With PBEsol on HSE06 geometries, we obtain for Hf on Al's site next to a vacancy of Al in wurtzite AlN (space group P63mc) (charge -1, spin 1/2, about C1 symmetry, nucleus: Al with 4 N at 1.87 to 1.89 Å, 1.87 Å from the atom with the most spin) (remark: the sign means little, as η is near 1) an aluminum-27 nuclear quadrupole coupling eQV_zz/h of 3.14 MHz.

Calculations on a calcium-for-aluminum substitution (Ca_Al) in alpha-aluminium oxide (charge +2, spin 3/2, about C3 symmetry, nucleus: Al with 6 O at 1.85 to 1.97 Å, 1.88 Å from the atom with the most spin, mean of 3 alike) with HSE06 (remark: the ground state is unsure) yield an aluminum-27 nuclear quadrupole coupling eQV_zz/h of -1.14 MHz, a nuclear quadrupole coupling asymmetry η of 0.80, an atomic spin population (Voronoi partitioning) of -0.004 electrons, a s-orbital spin population in the atom's PAW sphere of -0.001 electrons, a l = 1 component of the spin population in the atom's PAW sphere of -0.002 electrons and a d-orbital spin population in the atom's PAW sphere of -0.001 electrons.